Computed values

[r2SCAN meta-GGA] wurtzite AlN with 2.08% of the anions replaced by As, stress-free, Al48N47As cell (remark: not checked against measurements): lattice parameter a = 3.125 Å, c lattice parameter = 5.009 Å
[HSE06 hybrid DFT] wurtzite ZnS alloyed with Ca at 41.7% of the cation sites, stress-free, one quasi-random Zn28Ca20S48 cell (remark: not checked against measurements): lattice parameter a = 4.201 Å, c lattice parameter = 6.204 Å